Simulation summary

| Crystal | Space group | Method | Result |
|---|---|---|---|
| CsBaAs | P4/nmm | r2SCAN+rVV10 | crystal density 4.31 g/cc; energy above the convex hull of competing phases 50 meV/atom; cohesive energy (E_coh) 2.99 eV per atom |
| Pb3Br2F4 | P-3m1 | r2SCAN+rVV10 | crystal density 6.93 g/cc; cohesive energy (E_coh) 3.77 eV per atom |
| NaAlSi3 | P3m1 | r2SCAN+rVV10 | crystal density 2.16 g/cc; cohesive energy (E_coh) 3.77 eV per atom; DOS at EF 0.232 per eV per atom |
| YNi3Ru3P4 | P-6m2 | DFT (r2SCAN) | crystal density 7.88 g/cc; energy above the convex hull of competing phases 118 meV/atom; cohesive energy (E_coh) 5.31 eV per atom; DOS at EF 0.33 per eV per atom |